DFT results

r2SCAN meta-GGA predicts that AuMgLaSi2 in I-4m2, No. 119 has a nearest-neighbour Si–Si distance of 2.35 Å, a distance between the nearest gold and silicon atoms of 2.63 Å, a distance between the nearest magnesium and silicon atoms of 2.63 Å and a distance between the nearest lanthanum and silicon atoms of 3.26 Å.